DFT results

Within r2SCAN, barium magnesium iridium hydride (BaMg2IrH8) (space group P-3m1) is found to have a shear modulus of 33 GPa and a Young's modulus of 82 GPa.

Within r2SCAN, bismuth uranium oxide (BiUO4) (space group C2/c) is found to have a largest atomic moment of 0.90 μB, a magnetisation of 0.14 T and a lead of parallel spins over the best other order of 2 meV per magnetic atom.